Within r²SCAN, magnesium at the gallium position (Mg(Ga)) in GaN is found to have a d_min(Mg–N), q = 0 of 1.98 Å, a distance of the Mg atom from the lattice site, charge 0 of 0.10 Å, a d_min(Mg–N), q = -1 of 2.02 Å and a distance of the Mg atom from the lattice site, charge -1 of 0.01 Å.
Mg on Al's site in YAl3N4 (space group Cm) (an ordered alloy, on the 2a site with 4 N neighbours at a mean 1.95 Å) was studied in HSE, where its d_min(Mg–N), q = +1 equals 2.03 Å, its distance of the Mg atom from the lattice site, charge +1 equals 0.55 Å, its d_min(Mg–N), q = -1 equals 2.04 Å and its distance of the Mg atom from the lattice site, charge -1 equals 0.05 Å.
Within r²SCAN, magnesium at an interstitial site (Mg(i)) in monoclinic Al7BN8 (space group Cm, monoclinic) (chemically ordered alloy) (remark: the guest may have taken a host atom's site) is found to have a d_min(Mg–N), q = +1 of 2.02 Å and a d_min(Mg–N), q = 0 of 2.06 Å.